Simulation summary

chalcopyrite BeGeN2; r²SCAN; crystallographic density Dx: 4.95 g/cm^3; cohesive energy (E_coh): 5.07 eV/atom
iron aluminum silicide (Fe2AlSi4) (Fmm2); r²SCAN; crystallographic density Dx: 4.80 g/cm^3; cohesive energy (E_coh): 4.46 eV/atom; N(EF): 0.174 per eV per atom
CuBiSb2 (P3); r²SCAN+rVV10; crystallographic density Dx: 7.89 g/cm^3; E_compound − E_competing phases: 22 meV atom⁻¹; cohesive energy (E_coh): 3.05 eV/atom; N(EF): 0.13 per eV per atom
GeIrO3 (P-1); r²SCAN; crystallographic density Dx: 9.99 g/cm^3; E_compound − E_competing phases: 109 meV atom⁻¹; cohesive energy (E_coh): 5.17 eV/atom; N(EF): 0.25 per eV per atom